Simulation summary

CdHg2Zn3Se3S3 in Cm, 1 + 1 superlattice by Stillinger-Weber (force field) => Debye temperature (elastic) 250.6 K
ruthenium platinum nickel silicide (RuPtNi₂Si₄) in Pm by MACE-MPA-0 (machine-learned potential) => Debye temperature (elastic) 422.1 K
CuAu-ordered Ga₂AsP in P4̄m2, superlattice period 1 + 1 by GFN1-xTB (tight binding) => Debye temperature (elastic) 319.8 K
intermetallic CaAlIn in Imma, superlattice period 1 + 1 by PET-OMat-S (machine-learned potential) => Debye temperature (elastic) 291.7 K
strontium calcium hydride (SrCaH₄) in P4/nmm, superlattice period 2 + 2 by PBE+D3(BJ) => Debye temperature (elastic) 455.4 K
CuAu-ordered Ga₂SbAs in P4̄m2, superlattice period 1 + 1 by PET-MAD-S 1.6 (machine-learned potential) => Debye temperature (elastic) 284.3 K
aluminum indium gallium antimonide (AlInGaSb₃) in Pmn2₁, superlattice period 2 + 2 by MACE-MPA-0 (machine-learned potential) => Debye temperature (elastic) 220.0 K
CuAu-ordered InGaSb₂, superlattice period 1 + 1 by DFT (r2SCAN) (remark: doubtful) => Debye temperature (elastic) 218.2 K